{"formula": "(CH3)3CNH2 adsorbed on Rh(111) precovered with 1.9 acac per nm²", "case": "1.57 nm² cell, acac: acetylacetonate", "xc": "rev-vdW-DF2", "nearest surface Rh distance from adsorbate N [Å]": 2.15, "maximum C–C bond distance in the adsorbate [Å]": 1.54, "C-N bond length of the adsorbed species [Å]": 1.51}